Computed values

When As1 Ge1 Sb3 Sn1 Zn2 (No. 1) is calculated with rSCAN (remark: doubtful: it includes the strain energy of another functional's geometry), the ΔH_mix relative to Zn2Sn2AsSb3 (C2) and Zn2Ge2AsSb3 (C2) is 5.816 meV atom⁻¹.